DFT results

Sr3In3SnGe2H3 [R3, no. 146] / rSCAN (remark: doubtful: it includes the strain energy of another functional's geometry) / energy of mixing from SrInGeH and SrInSnH in the P3m1 structure 2.652 meV/atom